First-principles data

* hydrogenated amorphous silicon carbonitride (SiCN:H) with 21% H (modelled as Si46N32C26H28), reaction Si-N + HCl → Si-Cl + H-N of one molecule with one Si-N bond, at one 1.71 Å bond picked for a low transition state and as typical, with the attacked Si bonded to 1 H and 3 N, and the leaving N to 1 H and 2 Si at angles of 92° and 131° to the bond: PBE0-D3(BJ) on r2SCAN+rVV10 geometries (remark: the glass is a bond-switching model; this glass's gap and easiest reactions may be those of defects; the attacked bond doesn't fully break) calculated zone-center band gap of the reacted supercell 3.14 eV
* As2Se3 with an amorphous structure, reaction As-Se + H2 → As-H + H-Se of one molecule with one As-Se bond, at a typical As–Se–As linkage of 85°, breaking bond 2.45 Å, target As bonded to 3 Se, leaving Se to 2 As: PBE0-D3(BJ) on r2SCAN+rVV10 geometries (remark: a learned potential made the glass) calculated HOMO–LUMO gap at Γ of the initial molecule-free cell 2.62 eV, calculated reactant-state energy gap of the cell at the Gamma point (molecule alongside) 2.63 eV, calculated zone-centre energy gap of the cell at the reaction's saddle point 2.21 eV, calculated zone-center band gap of the reacted supercell 2.57 eV
* Si4O5N2 with an amorphous structure, reaction Si-N + H2 → Si-H + H-N of one molecule with one Si-N bond, one representative scissile bond of 1.71 Å making angles of 113° and 119° at N, first shells: 1 O and 3 N around the attacked Si, 3 Si around the leaving N: PBE0-D3(BJ) on r2SCAN+rVV10 geometries (remark: a learned potential made the glass) calculated HOMO–LUMO gap at Γ of the initial molecule-free cell 6.73 eV, calculated reactant-state energy gap of the cell at the Gamma point (molecule alongside) 6.77 eV
* TeO2 with an amorphous structure, reaction Te-O + NH3 → Te-NH2 + H-O of one molecule with one Te-O bond, at one 1.84 Å bond picked for a low transition state, with the attacked Te bonded to 4 O, and the leaving O to 1 Te: PBE0-D3(BJ) on r2SCAN+rVV10 geometries (remark: a learned potential made the glass) calculated HOMO–LUMO gap at Γ of the initial molecule-free cell 4.68 eV, calculated reactant-state energy gap of the cell at the Gamma point (molecule alongside) 4.53 eV
* amorphous GeSe, reaction Ge-Ge + H2O → Ge-OH + H-Ge of one molecule with one Ge-Ge bond, at one 2.56 Å bond picked as typical, with the attacked Ge bonded to 1 Se and 2 Ge, and the leaving Ge to 1 Se and 3 Ge at angles of 98°, 128° and 132° to the bond: PBE0-D3(BJ) on r2SCAN+rVV10 geometries (remark: a learned potential made the glass) calculated HOMO–LUMO gap at Γ of the initial molecule-free cell 1.92 eV, calculated reactant-state energy gap of the cell at the Gamma point (molecule alongside) 1.77 eV
* La2Si2O7 with an amorphous structure, reaction La-O + NH3 → La-NH2 + H-O of one molecule with one La-O bond, one representative bond of length 2.43 Å between the attacked La (bound to 8 O) and the departing O (bound to 1 Si and 2 La, at 108° and 157° to the bond): PBE0-D3(BJ) on r2SCAN+rVV10 geometries (remark: a learned potential made the glass; a higher saddle may lie on the way) calculated zone-centre energy gap of the cell at the reaction's saddle point 6.63 eV
* borophosphosilicate glass (Si28B6P4O75, B:P:Si = 3:2:14), reaction P-O + H2S → P-SH + H-O of one molecule with one P-O bond, scissile P–O bond of 1.57 Å, picked for low TS and product energy, attacked P bound to 4 O, leaving O bound to 1 P and 1 Si at an angle of 151° to the bond: PBE0-D3(BJ) on r2SCAN+rVV10 geometries (remark: the glass is a bond-switching model) calculated HOMO–LUMO gap at Γ of the initial molecule-free cell 7.81 eV, calculated reactant-state energy gap of the cell at the Gamma point (molecule alongside) 5.95 eV, calculated zone-center band gap of the reacted supercell 7.18 eV